Simulation summary

underdense amorphous InGaZnO4 of density 5.53 g/cm³, O atom (bonded to 3 In and 1 Ga; 2.74 Å from the defect) at an O vacancy (charge 0; the missing O was bonded to 2 In, 1 Ga and 1 Zn; nearest metals Zn at 1.5 Å, Ga at 1.6 Å, In at 2.3 Å, In at 2.6 Å and Zn at 3.8 Å) by HSE06 on r2SCAN geometries (remark: such values missed their lab check; a learned potential made the glass) → ¹⁷O quadrupolar coupling constant C_Q -2.82 MHz
adlayer of dmpd on Ru(10-15), 1.35 nm² cell, dmpd: 2,4-dimethylpentadienyl by optB88-vdW//rev-vdW-DF2 (remark: not checked against measurements) → ΔE_f per adsorbate at 0.7 nm^-2 vs. CH4(g) and H2(g), mean 3.18 eV, ΔE_f per adsorbate at 1.5 nm^-2 vs. CH4(g) and H2(g), mean 3.38 eV, ΔE_f per adsorbate at 2.2 nm^-2 vs. CH4(g) and H2(g), mean 4.29 eV, ΔE_f per adsorbate at 3.0 nm^-2 vs. CH4(g) and H2(g), mean 4.82 eV
3C-SiC, Mo at the Si position, q = +2, without phonon-carrier scattering by HSE06 (partly with r2SCAN force constants) + T-matrix and Boltzmann transport (remark: the same calculation in r2SCAN missed its lab check on dopants that give free carriers; the defect's scattering is probably a little low; may not be converged in the phonon mesh; from a small supercell, whose images affect the defect strongly) → defect density threshold for 10% suppression of κ_ph at T = 300 K 2.1e+18 per cm³, defect density threshold for 50% suppression of κ_ph at T = 300 K 4.6e+19 per cm³
gas-phase reaction Al(CH3CH(CH3)O)(CH3)2 + cyclo[OSiH2OSiH2OSiH2] → Al(OSiH2OSiH2OSiH2OCH(CH3)2)(CH3)2, second reactant: a molecular model of a siloxane ring of three Si; surface modeled: silica by PW6B95-D3(BJ)//ωB97X-D3(BJ) (remark: not checked against measurements; the new group bends back onto the metal, which a surface may not allow; the bond is only partly broken in the product) → reaction enthalpy ΔH_r (298 K) -126.4 kJ mol⁻¹
beta-Si3N4 (0001) with 6.0 OH and 6.0 NH groups per nm², Mo(CO)6 adsorbed, surface cell area 1.50 nm², p = 10 Pa by transition-state theory on HSE06-D3(BJ)//r2SCAN+rVV10 (remark: not checked against measurements; the slab has a lower form) → log10 of the equilibrium site occupancy (fraction of sites) by the intact molecule at 250 °C, neglecting reactions -7.6
Sb + Ir system (two neutral atoms in free space), lowest state identified, atoms colliding head-on, vs. initial relative kinetic energy by scalar-relativistic ωB97M-V (remark: not checked against measurements; lacks spin-orbit coupling, which matters here) → classical turning point at 1 eV 1.913 Å, classical turning point at 3 eV 1.848 Å, classical turning point at 10 eV 1.706 Å, classical turning point at 30 eV 1.517 Å, classical turning point at 100 eV 1.260 Å, classical turning point at 300 eV 1.009 Å
amorphous In-Ga-Zn oxide (In:Ga:Zn = 2:2:1), In atom (neighbours O at 2.07, 2.08, 2.09, 2.20 and 2.23 Å; nearest metal Ga at 2.95 Å; 3.64 Å from the defect) at interstitial H (charge +1; as a hydroxyl; nearest metals In at 2.4 Å, In at 2.6 Å, Ga at 2.7 Å, In at 3.1 Å and In at 3.3 Å) by DFT (r2SCAN) (remark: such values missed their lab check, which had only other elements; a learned potential made the glass; includes a lasting rearrangement of the glass) → indium-115 quadrupolar coupling C_Q 188 MHz, EFG tensor asymmetry 0.74
gas-phase dissociation PH(NMe2)⁺ → PH + NMe2⁺ by ωB97M-V//ωB97X-D3(BJ) (remark: not checked against measurements; a ground state's spin is unsure; the ion is taken intact, though it has a lower isomer) → ΔE_diss(0 K) 5.18 eV
Ta/N co-substituted tetragonal HfO2 of space group P42/nmc, with Ta on 6.25% of cation sites and N on 3.12% of anion sites, fully relaxed Hf30Ta2O62N2 supercell, one special quasi-random structure by r2SCAN+rVV10 (remark: not checked against measurements; the tetragonal cell is distorted, and is tetragonal only on average) → shortest edge length of the pseudo-cubic unit cell 5.048 Å, intermediate pseudocubic lattice parameter 5.069 Å, largest pseudocubic lattice parameter 5.205 Å
decomposition of surface-bound NH3 to surface-bound NH2 and hydrogen adatom on W(110) by r2SCAN+rVV10//rev-vdW-DF2 (remark: not checked against measurements) → reaction energy with each species adsorbed separately -1.01 eV
non-crystalline In-Ga oxide of metal composition In:Ga = 2:1, O atom (bonded to 2 In and 1 Ga; 2.92 Å from the defect) at interstitial H (charge -1; as a hydroxyl; nearest metals In at 2.4 Å, In at 2.5 Å, In at 2.6 Å, Ga at 2.8 Å and In at 3.1 Å) by LAK on r2SCAN geometries (remark: such values missed their lab check; a learned potential made the glass; the structure isn't a minimum in HSE06; it may ionize in a larger cell; metals trap two of the electrons, and in HSE06 such forms are almost never as stable as charge +1) → ¹⁷O quadrupolar coupling constant C_Q 3.46 MHz
H2 adsorbed on H-terminated Si(111), with one H on each top Si atom, molecular adsorption, coverage 0.87 nm⁻² by r2SCAN+rVV10 → deformation energy of the surface 0.00 eV, E(adsorbate in adsorbed geometry) − E(relaxed free adsorbate) 0.00 eV, interaction energy (E_int) of the distorted fragments, adsorbate and surface -0.02 eV, ΔE_c,nl on adsorption (nonlocal dispersion term) -0.02 eV, change in zero-point energy upon adsorption 0.02 eV, maximum harmonic frequency of the adsorbate 4417 1/cm
aqueous [Y(NH3)(OH)(H2O)6]²⁺ ion, snub disphenoid, spin singlet by ωB97M-V/SMD//B3LYP-D4 with no outer waters → WBI of the Y–N bond to ammonia 0.32, bond order between yttrium and coordinated OH⁻ from Wiberg analysis 0.69, lowest Y–O(H2O) WBI 0.26, maximum Y–OH₂ Wiberg bond index 0.30
amorphous SiO2 with 4.1 OH per nm², etch step (*O)Si(OH)3 + H2O(g) → *OH + Si(OH)4(g) (H2O breaking the last Si-O back bond, with a neighbouring group of the surface as the proton's relay; once the site has reacted with 2 H2O), at the Si that starts bonded to O at 1.61, O at 1.61, O at 1.63 and O at 1.65 Å, whose 1.63 Å bond breaks, 1.45 nm² cell by HSE06-D3(BJ)//r2SCAN+rVV10 (remark: not checked against measurements; one patch of a glass that a learned potential made; one site of one small amorphous model; the surface is metastable, as it has a lower form) → adsorption energy E_ads before reaction (negative = exothermic) -0.69 eV, overall reaction energy (isolated reactants to isolated products) 0.87 eV, net energy change from separated reactants to separated products at the best site located 0.73 eV, ΔE_rxn from isolated reactants to adsorbed products (before desorption) -0.23 eV, desorption energy of the gas-phase product 1.10 eV
gas-phase proton-transfer reaction MoO2I2 + HCl → MoO2ClI + HI by PBE0-D3(BJ)//ωB97X-D3(BJ) (remark: the same calculation in ωB97M-V missed its lab check on activation energies) → activation enthalpy ΔH‡ at 298 K for the singlet pathway from isolated reactants 47.9 kJ mol⁻¹
B2 AlRu, Cd at the Ru position by DFT (r2SCAN) (remark: not checked against measurements) → Ω_rel 6.4 Å3, formation energy sensitivity to equibiaxial tensile strain in the (001) plane, ∂E_form/∂ε -94 meV/%, formation energy change per unit tensile strain under [100] uniaxial stress -32 meV/%
a free-standing (011) film of 8 cation layers cut from polar orthorhombic (Pca21) HfO2, polar axis c, at +1.5% biaxial strain, bare by r2SCAN+rVV10 (remark: not checked against measurements; it may have no barrier to the lower form; only metastable) → polar displacement in the middle of the film as a fraction of the bulk value, along the bulk displacement direction 50 %, magnitude of the in-plane relative cation–anion displacement in the middle of the slab 0.145 Å, mid-slab polar offset of cations from anions in the direction of the positive surface 0.048 Å
H-covered diamond(111), neutral Sn atom on C's site, 0.88 nm² supercell by HSE06-D3(BJ)//r2SCAN+rVV10 (remark: includes a rearrangement of the surface; its k-points omit Γ, so the gap may be too wide) → calculated gap of the thin slab with its surface states (with Sn in the third atomic layer) 2.93 eV, highest occupied level of the slab (with Sn in the third atomic layer, relative to vacuum) -3.61 eV, lowest unoccupied level of the slab (with Sn in the third atomic layer, relative to vacuum) -0.69 eV, calculated gap of the thin slab with its surface states (with Sn in the fourth atomic layer) 2.94 eV, highest occupied level of the slab (with Sn in the fourth atomic layer, relative to vacuum) -3.68 eV, lowest unoccupied level of the slab (with Sn in the fourth atomic layer, relative to vacuum) -0.74 eV
Pt(111) with 0.9 Cl per nm² on its terrace, etch step *PtCl3 + *Cl → PtCl4(g) (the Pt is an adatom, and takes Cl from the terrace), 1.07 nm² cell by r2SCAN+rVV10 (remark: its electronic state is in doubt) → zero-point correction to the activation barrier -0.01 eV
gaseous Ni(CO)3(N2), name: tricarbonyl(dinitrogen)nickel by PBE0-D3(BJ)//ωB97X-D3(BJ) (remark: not checked against measurements; the double hybrid and the other functionals disagree) → vertical IE 8.20 eV, adiabatic ionization energy (AIE) 7.73 eV
Pt(001)/P4mm-BaTiO3(001)/Pt(001) junction in short circuit, 21 cation planes thick, ending in TiO2, fcc Pt strained to fit the film, abrupt single-domain model, planes counted from the interface that the polarization points away from by r2SCAN+rVV10 (remark: not checked against measurements) → g(E_F) for cation layer 7 0.00022 per eV per cation, g(E_F) for cation layer 8 6.7e-06 per eV per cation, g(E_F) for cation layer 9 0.00073 per eV per cation, g(E_F) for cation layer 10 3.1e-05 per eV per cation, g(E_F) for cation layer 11 0.0039 per eV per cation, g(E_F) for cation layer 12 0.00013 per eV per cation
CHC adsorbed on Ir(111) already carrying 3.9 O adatoms per square nanometre, surface cell area 1.03 nm² by optB88-vdW//rev-vdW-DF2 (remark: the same calculation in rev-vdW-DF2 missed its lab check on clean surfaces) → formation energy w.r.t. CH4(g) + H2(g) 3.00 eV, adsorption energy difference from the bare surface (positive if weaker) 0.37 eV
PdMgCa in #62, after r2SCAN structural relaxation, unit cell with b < a < c by r2SCAN + Boltzmann transport with a constant mean free path (remark: this method missed its lab check; the bands' parts of the mean Hall coefficient nearly cancel, so unequal scattering could change even its sign) → n_H(295 K) from the magnitude of the mean Hall coefficient 7.00 ×10²² cm⁻³, Hall mobility per nanometre of carrier mean free path (T = 295 K) 0.545 cm² V⁻¹ s⁻¹
rutile TiO2 with 2 Er for Ti and 1 O vacancy in 8 formula units, lowest arrangement found, stress-free, space group Imm2, the ideal rutile cell's axes a ≤ b, single domain at 0 K and fixed strain by r2SCAN+rVV10 with PBEsol's Born charges and ε∞ (remark: this method missed its lab check; undoped rutile TiO2 comes out much too soft) → lowest principal value of the static dielectric constant κ 14.1, intermediate principal static relative permittivity 41.6, largest eigenvalue of the static dielectric tensor 46.3